Simulation summary

formula & symmetry & case & theory & remark & result \\
\hline
a-InGaZnO (In:Ga:Zn = 1:3:6) & - & O atom (bonded to 1 Ga and 3 Zn at 1.82 to 2.04 Å), melt-quench model no. 6, without defects & r2SCAN meta-GGA & such values missed their lab check; a learned potential made the glass & NQCC C_Q for ¹⁷O -3.09 MHz; asymmetry η$_{Q}$ of the quadrupole coupling tensor 0.55 \\
clean AlN(11-20) & - & reaction PH3(g) → PH2* + H* (dissociative adsorption; PH2 goes to the Al atom and H to the N atom) at two bonded surface atoms (bare Al and bare N), 1.07 nm² cell & RPBE//r²SCAN+rVV10 & r2SCAN+rVV10 missed its lab check on barriers & intrinsic activation energy (adsorbed state to transition state) 1.11 eV; E$_{TS}$ relative to the separated reactants 0.65 eV; activation barrier for the reverse reaction 1.42 eV \\
amorphous InGaZnO$_{4}$ with 6.9 OH/nm² & - & band of the Al-O stretch of OH bonded to Al and Zn (mixed with the Al-O stretch of OH bonded to Al and In; one mode per cell) at the reacting site after the step O-AlCl2* + H2O → O-AlCl(OH)* + HCl (earlier: AlCl3 monomer binds at O-H and loses Cl as HCl), A$_{cell}$ = 1.2 nm² & r²SCAN+rVV10 & not checked against measurements; one small patch, and a learned potential made the glass; noisy force constants; the product may have lower forms & integrated IR absorption intensity per cell, polarised along the surface normal 32 km/mol \\
Ti$_{2}$CN & I4$_{1}$/amd & zinc diffusion via vacancies, ordered alloy, substitutional on the Ti site, paired with a Ti vacancy & PBEsol on r²SCAN geometries & not checked against measurements & binding energy of the solute–vacancy pair (positive values mean binding) -0.07 eV \\
4H-SiC & - & magnesium substituting for silicon complexed with scandium substituting for silicon, 4H polytype, charge -1, spin 1, on the hexagonal site of Si and the quasi-cubic site of Si, about C1 symmetry, nucleus: Si with 4 C at 1.85 to 1.89 Å, 3.44 Å from the atom with the most spin & HSE06 hybrid DFT & the ground state is unsure; the isotropic part lacks core polarization & ²⁹Si a$_{iso}$ 15.1 MHz; anisotropic ²⁹Si hyperfine constant b (A∥ = a + 2b) -0.63 MHz \\
loss of one H atom from adsorbed CH$_{3}$CH$_{2}$I to the Mo(110) surface, leaving CH$_{3}$CHI* and H*, at a C$_{6}$H$_{6}$ precoverage of 1.7 per nm² & - & lateral cell area: 1.75 nm² & optB88-vdW//rev-vdW-DF2 & the same calculation in rev-vdW-DF2 missed its lab check on clean surfaces' barriers; the clean surface's value is doubtful; only an estimate, as no saddle converged; a reactant or product has no intact minimum; the clean surface's cell may differ in width; further bonds break past the saddle & change in transition-state energy from the clean surface, with both energies relative to the gas -0.11 eV \\
h-BN & P63/mmc & Mg on B's site next to N on B's site, at the measured lattice, charge +2, spin 1/2, about C1 symmetry, nucleus: B with 3 N at 1.43 to 1.44 Å, 1.43 Å from the atom with the most spin & HSE06 hybrid DFT & - & e²qQ/h for ¹¹B 3.74 MHz; asymmetry of the EFG tensor 0.21; Voronoi spin population of the atom -0.002 electrons; site-projected net spin of s character (PAW sphere) -0.004 electrons; atomic p spin population ρ$_{p}$ (PAW sphere) -0.008 electrons \\
aqueous cleavage of the Ge-O bond of Ge(GeH3)(OH)2-OGeH3 (a cluster model of germanium's native oxide) by F⁻ & - & 3 added explicit waters, c(etchant) = 1 mol/L, along the associative path & ωB97M-V/SMD//B3LYP-D4 & this method missed its lab check & free energy of the pre-reaction complex with respect to the isolated reactants at 25 °C 27.9 kJ mol⁻¹; Gibbs free energy change at 25 °C from the separated reactants to transition state 1 (Ge-F bond-forming step) 43.5 kJ mol⁻¹; ΔG(INT) vs. separated reactants (adduct, 25 °C) 30.4 kJ mol⁻¹; Gibbs energy of the Ge–O cleavage transition state (TS2) at 25 °C measured from the reactants at infinite separation 76.8 kJ mol⁻¹; ΔG of the product complex vs. separated reactants (25 °C) 34.5 kJ mol⁻¹ \\
vapor-phase elimination of atomic Cl from SeCl(NiPr$_{2}$) to give Se(NiPr$_{2}$) & - & - & B2GP-PLYP-D3(BJ)//ωB97X-D3(BJ) & not checked against measurements & 0 K bond dissociation energy 2.43 eV \\
CHOH on C$_{2}$H$_{5}$/Ru(0001) at a precoverage of 4.9 C$_{2}$H$_{5}$/nm² & - & lateral cell area: 1.02 nm² & rev-vdW-DF2 & this method missed its lab check on clean surfaces; the layer rearranges into a higher form than its reference, and a lower one may exist; an adsorbed state may be short-lived; the layer has a lower arrangement that the search missed; the search may have missed a lower arrangement of the layer & formation energy (gas-phase references: CH$_{4}$, H$_{2}$O, H$_{2}$) 1.62 eV; adsorption energy relative to that on the clean surface (positive = destabilized) 0.47 eV \\
N substituting for O, with H added, near the a-HfO$_{2}$/a-In$_{2}$O$_{3}$ interface & - & z = 2.3 Å into amorphous In$_{2}$O$_{3}$, with z = 0 at interface 1 & r2SCAN meta-GGA & one site in one model; shallow levels aren't counted; the passivant doesn't stay bonded at the defect; includes a wider rearrangement of the stack; a more oxidized form may be more stable; its depth differs with its charge & thermodynamically stable charge state with E$_{F}$ at the valence band maximum of amorphous In$_{2}$O$_{3}$ 6 e; stable charge q with the Fermi energy at the amorphous In$_{2}$O$_{3}$ conduction-band edge 0.00 e \\
PtSSe stacked AbC BaC on a HfS$_{2}$ layer, its S side down and Se side up (S-Pt-Se) & - & stacking listed bottom to top, anions in uppercase, layers strained to a common in-plane lattice constant & DFT-LDA & not checked against measurements & valence band edge E$_{v}$ relative to the vacuum above the top surface -5.528 eV; E$_{CBM}$ w.r.t. the vacuum above the top surface -5.009 eV \\
a-InGaZnO (In:Ga:Zn = 3:2:1) & - & O atom (neighbours Zn at 1.86 Å (which has 4 O), In at 2.07 Å (5 O), In at 2.09 Å (5 O); 1.98 Å from the defect) at an O vacancy (charge +2; the missing O was bonded to 2 In, 1 Ga and 1 Zn; nearest metals In at 2.5 Å, Zn at 2.5 Å, In at 2.6 Å, Ga at 3.1 Å and Ga at 3.1 Å), 1 eV smearing, energy calibration from the experimental ZnO peak position & r²SCAN with half a core hole & not checked against measurements; a learned potential made the glass & cross section at the 1st of 3 maxima in the O K-edge NEXAFS spectrum 1.12 Mb; absolute height of the 2nd of 3 peaks in the oxygen K-edge absorption spectrum 1.20 Mb; photoabsorption cross-section σ at the 3rd of 3 O K-edge peaks 0.38 Mb \\
F at the Σ5(001) twist GB in fcc Cu & - & substitutional (Cu replaced), solute loading 1.56 atoms per nm² & PBEsol + Landauer transport & the same calculation in r2SCAN missed its lab check on pure metals' clean boundaries; may not be converged & Δγ$_{GB}$ (specific resistance change from the clean GB) 0.087 fΩ m²; specific resistance 0.247 fΩ m²; 1 − T̄ (T̄ = mean electron transmission probability) 21.5 %; Landauer conductance divided by cross-sectional area 0.8714 ×10¹⁵ S/m² \\
additional F atom in a-Ta$_{50}$C$_{25}$N$_{25}$ & - & in one cell, at the highest saddle of the easiest endless path, with nearby atoms Ta 2.10, Ta 2.19, Ta 2.24, C 2.36, Ta 2.40, Ta 2.57 Å away, without zero-point energy & r2SCAN meta-GGA & not checked against measurements; for H in metallic glasses such barriers are mostly above the measured ones; a learned potential made the glass & activation energy for permeation per atom relative to F$_{2}$ gas -1.31 eV \\
TiSi$_{2}$(131) (C54 structure) with mixed Si/Ti termination and subsurface interstitial N & - & axes a < b < c, the most weakly bound atom of an adsorbed layer of 5.4 N atoms/nm² (4 per cell), with the others left on the surface, most stable site 2.15 to 4.3 Å deep & BEEF-vdW on rescaled rev-vdW-DF2 geometries & the same calculation in rev-vdW-DF2 missed its lab check on pure metals & E$_{rel}$ with respect to N_ads 1.86 eV \\